Electrons in Ca3InP3 (Pnma) was studied in r2SCAN+SOC, where its thermoelectric power at 600 K and a carrier density of 1e+18 cm⁻³ equals -520 μV/K, its thermoelectric power at 600 K and a carrier density of 1e+19 cm⁻³ equals -324 μV/K, its thermoelectric power at 600 K and a carrier density of 1e+20 cm⁻³ equals -147 μV/K and its thermoelectric power at 600 K and a carrier density of 1e+21 cm⁻³ equals -36 μV/K.

Electrons in CuInTeS (Cc) was studied in r2SCAN+SOC (remark: The undoped crystal's own electrons and holes change the coefficient by 10 μV/K or more up to 10¹⁸ per cm³ at 600 K and up to 10¹⁸ at 900 K, and the second set's often at heavier doping and lower temperature too. Those values hang on the gap, and on giving electrons and holes the same relaxation time. r2SCAN usually makes a gap too narrow. HSE06 gives these bands a gap of 1.00 eV), where its thermoelectric power at 600 K and a carrier density of 1e+18 cm⁻³ equals -277 μV/K, its thermoelectric power at 600 K and a carrier density of 1e+19 cm⁻³ equals -126 μV/K and its thermoelectric power at 600 K and a carrier density of 1e+20 cm⁻³ equals -68 μV/K.

Holes in Sn2IF3 (Cmcm) was studied in HSE06+SOC, where its thermoelectric power at 600 K and a carrier density of 1e+18 cm⁻³ equals 584 μV/K, its thermoelectric power at 600 K and a carrier density of 1e+19 cm⁻³ equals 388 μV/K, its thermoelectric power at 600 K and a carrier density of 1e+20 cm⁻³ equals 214 μV/K and its thermoelectric power at 600 K and a carrier density of 1e+21 cm⁻³ equals 126 μV/K.

Electrons in BaSr2Sc2O6 (I4/mmm) was studied in HSE06+SOC, where its thermoelectric power at 600 K and a carrier density of 1e+18 cm⁻³ equals -600 μV/K, its thermoelectric power at 600 K and a carrier density of 1e+19 cm⁻³ equals -402 μV/K, its thermoelectric power at 600 K and a carrier density of 1e+20 cm⁻³ equals -204 μV/K and its thermoelectric power at 600 K and a carrier density of 1e+21 cm⁻³ equals -40 μV/K.

Holes in Nb2FePdSn2 (I-42d) was studied in HSE06+SOC, where its thermoelectric power at 600 K and a carrier density of 1e+18 cm⁻³ equals 701 μV/K, its thermoelectric power at 600 K and a carrier density of 1e+19 cm⁻³ equals 521 μV/K, its thermoelectric power at 600 K and a carrier density of 1e+20 cm⁻³ equals 324 μV/K and its thermoelectric power at 600 K and a carrier density of 1e+21 cm⁻³ equals 139 μV/K.

Electrons in monoclinic silver carbonate was studied in r2SCAN+SOC (remark: The undoped crystal's own electrons and holes change the coefficient by 10 μV/K or more up to 10¹⁹ per cm³ at 900 K, and the second set's often at heavier doping and lower temperature too. Those values hang on the gap, and on giving electrons and holes the same relaxation time. r2SCAN usually makes a gap too narrow. HSE06 gives these bands a gap of 1.87 eV), where its thermoelectric power at 600 K and a carrier density of 1e+18 cm⁻³ equals -564 μV/K, its thermoelectric power at 600 K and a carrier density of 1e+19 cm⁻³ equals -370 μV/K, its thermoelectric power at 600 K and a carrier density of 1e+20 cm⁻³ equals -182 μV/K and its thermoelectric power at 600 K and a carrier density of 1e+21 cm⁻³ equals -54 μV/K.

Electrons in MoCr2Si6 (C222) was studied in r2SCAN+SOC (remark: The undoped crystal's own electrons and holes change the coefficient by 10 μV/K or more up to 10¹⁹ per cm³ at 600 K and up to 10²⁰ at 900 K, and the second set's often at heavier doping and lower temperature too. Those values, of which some even have their sign reversed, hang on the gap, and on giving electrons and holes the same relaxation time. HSE06 gives these bands a gap of 1.10 eV), where its thermoelectric power at 600 K and a carrier density of 1e+18 cm⁻³ equals -56 μV/K, its thermoelectric power at 600 K and a carrier density of 1e+19 cm⁻³ equals -389 μV/K, its thermoelectric power at 600 K and a carrier density of 1e+20 cm⁻³ equals -279 μV/K and its thermoelectric power at 600 K and a carrier density of 1e+21 cm⁻³ equals -128 μV/K.

Within r2SCAN+SOC, electrons in tungsten digermanide (WGe2) (I4/mmm) (remark: The undoped crystal's own electrons and holes change the coefficient by 10 μV/K or more up to 10²¹ per cm³ at 300 K, up to 10²¹ at 600 K and up to 10²¹ at 900 K, and the second set's often at heavier doping and lower temperature too. Those values hang on the overlap, and on giving electrons and holes the same relaxation time. HSE06 gives these bands no gap) is found to have a thermoelectric power at 600 K and a carrier density of 1e+18 cm⁻³ of -13 μV/K, a thermoelectric power at 600 K and a carrier density of 1e+19 cm⁻³ of -13 μV/K, a thermoelectric power at 600 K and a carrier density of 1e+20 cm⁻³ of -15 μV/K and a thermoelectric power at 600 K and a carrier density of 1e+21 cm⁻³ of -31 μV/K.

Within HSE06+SOC, electrons in langasite-type CTAS is found to have a thermoelectric power at 600 K and a carrier density of 1e+18 cm⁻³ of -780 μV/K, a thermoelectric power at 600 K and a carrier density of 1e+19 cm⁻³ of -582 μV/K, a thermoelectric power at 600 K and a carrier density of 1e+20 cm⁻³ of -383 μV/K and a thermoelectric power at 600 K and a carrier density of 1e+21 cm⁻³ of -180 μV/K.

Within HSE06+SOC, electrons in cubic rubidium lead fluoride is found to have a thermoelectric power at 600 K and a carrier density of 1e+18 cm⁻³ of -474 μV/K, a thermoelectric power at 600 K and a carrier density of 1e+19 cm⁻³ of -280 μV/K and a thermoelectric power at 600 K and a carrier density of 1e+20 cm⁻³ of -114 μV/K.

Electrons in Hf2Pt2InSb (I-42d) was studied in HSE06+SOC, where its thermoelectric power at 600 K and a carrier density of 1e+18 cm⁻³ equals -655 μV/K, its thermoelectric power at 600 K and a carrier density of 1e+19 cm⁻³ equals -457 μV/K, its thermoelectric power at 600 K and a carrier density of 1e+20 cm⁻³ equals -262 μV/K and its thermoelectric power at 600 K and a carrier density of 1e+21 cm⁻³ equals -90 μV/K.

Within HSE06+SOC, electrons in Ba2Y2O5 (C2/m) is found to have a thermoelectric power at 600 K and a carrier density of 1e+18 cm⁻³ of -600 μV/K, a thermoelectric power at 600 K and a carrier density of 1e+19 cm⁻³ of -402 μV/K, a thermoelectric power at 600 K and a carrier density of 1e+20 cm⁻³ of -212 μV/K and a thermoelectric power at 600 K and a carrier density of 1e+21 cm⁻³ of -71 μV/K.